Calculated properties

- InAl2PAs2 (I-4m2): PET-MAD-S 1.6 (machine-learned potential) formation energy -0.55 eV per atom
- KHI₂ (#140): PBEsol+D3(BJ) lowest optical phonon at the zone centre (negative if imaginary) 27.94 cm⁻¹
- AuBiW2O8 (I-4): DD-r²SCANH+SOC calculated smallest direct gap 2.708 eV
- Y₆InSnC₂ (#225): WC density of states within about 0.2 eV of the Fermi level 0.307 states/eV per atom
- HfPtCuZn (#216), at the lattice parameters of TaPtCuZn: optB88-vdW density of states within about 0.2 eV of the Fermi level 0.541 states/eV per atom, mean Fermi velocity 4.860 10⁵ m/s
- Zr₂N₂Te (#194), under biaxial strain of -2% in the (0001) plane: PET-MAD-S 1.6 (machine-learned potential) volume 16.3 Å³ per atom
- PdAuAgIn (#119): DFT (PBEsol) bulk modulus 142 GPa
- IrPt₂Al₂ (#164), at 5 gigapascals: DFT (r2SCAN) volume 14.8 Å³ per atom